DFT results

zincblende beryllium polonide | HSE06 | calculated band gap 2.24 eV
Tl3PaF8 (Pm-3m, #221) | r2SCAN | bulk modulus 39 GPa
Ho4AlSe2 (Cmcm), (011) surface | r2SCAN+rVV10 | surface energy 1.04 J/m2
Sc4CoGe8 (Pmm2, #25) | r2SCAN | density 5.90 g/cm³ | energy above competing phases 39 meV/atom | cohesive energy 4.53 eV/atom | states at Fermi level 0.41 per eV per atom